DFT results

* cubic MnAl (Pm$\bar{3}$m), Zr replacing Mn (Zr$_{\mathrm{Mn}}$), 1/16 substitution: PET-OMat-S (machine-learned potential) substitutional energy 1.1 eV
* rhombohedral KNbO$_3$ (R3m), Pb replacing K (Pb$_{\mathrm{K}}$), 1/7 substitution: rVV10 (remark: doubtful: it includes the strain energy of another functional's geometry) substitutional energy 2.2 eV